DFT results

C16H28AgN2O2 [C2/c, No. 15]; rVV10; minimum optical phonon frequency ω_min at the Γ point (imaginary modes negative): 21.79 1/cm
Pb2AlTaO6 [P4/mmm, No. 123]; SevenNet-l3i5 (machine-learned potential); minimum optical phonon frequency ω_min at the Γ point (imaginary modes negative): 20.30 1/cm
Ni4CuAgIn6 [P2/m, No. 10]; PET-OMat-S (machine-learned potential); minimum optical phonon frequency ω_min at the Γ point (imaginary modes negative): 36.61 1/cm
ZnAl4As4Se [R3m, No. 160]; MACE-MPA-0 (machine-learned potential); minimum optical phonon frequency ω_min at the Γ point (imaginary modes negative): 47.01 1/cm